crystal & case & theory & remark & mole fraction at the temperature giving a vapor pressure of 1 Torr \\
\hline
gaseous AlC4H13N2 in the saturated vapor over solid Al2(C2H7N2)2(Me)4 (C2H7N2 has SMILES CN(C)[NH-]) & hypothetical molecular solid isotypic with the gallium analogue, P-1, Z(primitive) = 1 & PBE0-D4//rev-vdW-DF2 & the same calculation in rev-vdW-DF2 missed its lab check on differences between like compounds; melting and decomposition are ignored; this method overstates metal-organics' vapor pressures, on average over tenfold; a very soft mode may overstate the entropy and pressure & 4.2e-13 \\
gaseous AlC9F6H16NO2 in the saturated vapor over solid Al2(C7H10F6NO2)2(Me)4 (C7H10F6NO2 has SMILES COCCNCC([O-])(C(F)(F)F)C(F)(F)F) & molecular crystal, space group P21/c, Z = 2 in the primitive cell, hypothetical structure based on the In analogue & PBE0-D4//rev-vdW-DF2 & the same calculation in rev-vdW-DF2 missed its lab check on differences between like compounds; melting and decomposition are ignored; this method overstates metal-organics' vapor pressures, on average over tenfold & 1 \\
gaseous Nb2Cl6O2 in the saturated vapor over solid NbOCl3 & chain structure, space group P-421m, 4 formula units per primitive cell & r2SCAN+rVV10//rev-vdW-DF2 & the same calculation in rev-vdW-DF2 missed its lab check on differences between like compounds; melting and decomposition are ignored; the crystal's vibrations may need more k-points & 8.5e-05 \\
gaseous Ga2(OSiMe3)2Cl4 in the saturated vapor over solid Ga2(OSiMe3)2Cl4 & molecular crystal, space group P21/c, Z = 2 in the primitive cell, hypothetical structure based on the Al analogue & rev-vdW-DF2 & this method missed its lab check on differences between like compounds; melting and decomposition are ignored; this method overstates metal-organics' vapor pressures, on average over tenfold; this functional's sublimation energies depend on the pseudopotentials & 1 \\
gaseous RuC4O4 in the saturated vapor over solid Ru3(CO)12 & 4 formula units per primitive cell of the P21/c molecular crystal & rev-vdW-DF2 & this method missed its lab check on differences between like compounds; melting and decomposition are ignored; this method overstates metal-organics' vapor pressures, on average over tenfold; this functional's sublimation energies depend on the pseudopotentials & 4.9e-11 \\
gaseous W2(O2CCF3)4 in the saturated vapor over solid W2(O2CCF3)4 & molecules joined by long bonds, space group P-1, 1 formula unit per primitive cell, hypothetical packing copied from the Mo analogue & r2SCAN-D4//rev-vdW-DF2 & the same calculation in rev-vdW-DF2 missed its lab check on differences between like compounds; melting and decomposition are ignored; this method overstates metal-organics' vapor pressures, on average over tenfold; a very soft mode may overstate the entropy and pressure & 1 \\